Compound & Space group & System & Functional & Remark & Energy of formation [eV] \\
\hline
MgPtAu$_{6}$ & C2/m & neutral Au$_\text{Pt}$, 32-atom supercell, referenced to the pure elements & DFT (PBEsol) & - & 0.09 \\
iron dititanate & P$\bar{1}$ & neutral Vac$_\text{Ti}$, 32-atom supercell, referenced to the pure elements & hybrid DFT (HSE06) & doubtful: two programs disagree under PBEsol & 7.20 \\